Simulation summary

the aqueous species Pt(NH$_{3}$)$_{2}$(H$_{2}$O)$_{2}$²⁺ (singlet, square-planar structure) was studied in B3LYP-D4/C-PCM with no outer waters, where its bond length from Pt to ammonia equals 2.026 Å and its bond length from Pt to water equals 2.090 Å.
aqueous [Pt(NH3)(H2O)3]²⁺ (square planar, singlet) was studied in B3LYP-D4/C-PCM with no outer waters, where its bond length from Pt to ammonia equals 2.023 Å, its shortest bond length from Pt to water equals 2.044 Å and its longest bond length from Pt to water equals 2.085 Å.